DFT results

* orthorhombic Ru₂BaO₆ (100) surface (Pbam, no. 55), 9.0-Å-thick slab: PBEsol+DMFT largest lasting moment of a d shell in the paramagnet 1.646 μB, largest instantaneous moment of a d shell 2.219 μB
* orthorhombic CoTiGeSi (100) surface (Pmn2₁, no. 31), 7.6-Å-thick slab: PBEsol+DMFT largest lasting moment of a d shell in the paramagnet 0.265 μB, largest instantaneous moment of a d shell 1.639 μB, mass enhancement of the quasiparticles 1.321
* CrHfCN (P4/mmm), Pb substituting for Hf, 1 in 8: PBEsol+DMFT largest lasting moment of a d shell in the paramagnet 2.868 μB, largest instantaneous moment of a d shell 3.152 μB
* orthorhombic GaV₂ (Fmmm, no. 69): PBEsol+DMFT largest lasting moment of a d shell in the paramagnet 0.282 μB, largest instantaneous moment of a d shell 1.904 μB, mass enhancement of the quasiparticles 1.348
* TiTa2NbCo8 (Pmm2): PBEsol+DMFT largest lasting moment of a d shell in the paramagnet 0.296 μB, largest instantaneous moment of a d shell 1.763 μB
* cubic IrMnHf₂ (Fm-3m, no. 225), Cu_Ir center, 1 in every 8 substituted: PBEsol+DMFT largest lasting moment of a d shell in the paramagnet 0.224 μB, largest instantaneous moment of a d shell 1.751 μB
* orthorhombic MnKF₃ (Pnma, no. 62), Cd_Mn center, 1 in every 8 substituted: PBEsol+DMFT (remark: not the ground state) largest lasting moment of a d shell in the paramagnet 4.917 μB, largest instantaneous moment of a d shell 4.925 μB
* cubic GaFeMnMo (110) surface (F-43m, no. 216), 8.2-Å-thick slab: PBEsol+DMFT largest lasting moment of a d shell in the paramagnet 2.769 μB, largest instantaneous moment of a d shell 3.142 μB
* Na2NbVS4 (P-6m2), Mo substituting for V, 1 in 4: PBEsol+DMFT largest lasting moment of a d shell in the paramagnet 0.658 μB, largest instantaneous moment of a d shell 1.906 μB
* monoclinic Cr₅KSe₈ (C2/m, no. 12): PBEsol+DMFT largest lasting moment of a d shell in the paramagnet 3.203 μB, largest instantaneous moment of a d shell 3.412 μB
* Ti2V2AlN3 (P63/mmc): PBEsol+DMFT largest lasting moment of a d shell in the paramagnet 0.430 μB, largest instantaneous moment of a d shell 1.894 μB
* tetragonal Pt₂Co (100) surface (I4/mmm, no. 139), 5.4-Å-thick slab: PBEsol+DMFT largest lasting moment of a d shell in the paramagnet 1.821 μB, largest instantaneous moment of a d shell 2.040 μB
* ε-InSe (P-6m2, no. 187), Pd_Se center (site 1 of 2), 1 in every 16 substituted: PBEsol+DMFT largest lasting moment of a d shell in the paramagnet 0.000 μB, largest instantaneous moment of a d shell 0.574 μB
* Ni2As (Fm-3m): PBEsol+DMFT largest lasting moment of a d shell in the paramagnet 0.090 μB, largest instantaneous moment of a d shell 1.002 μB, mass enhancement of the quasiparticles 1.399
* TiAl12 (Im-3): PBEsol+DMFT largest lasting moment of a d shell in the paramagnet 0.265 μB, largest instantaneous moment of a d shell 1.684 μB, mass enhancement of the quasiparticles 1.068
* HfNb2Si2 (P4/mbm): PBEsol+DMFT largest lasting moment of a d shell in the paramagnet 0.062 μB, largest instantaneous moment of a d shell 1.710 μB, mass enhancement of the quasiparticles 1.058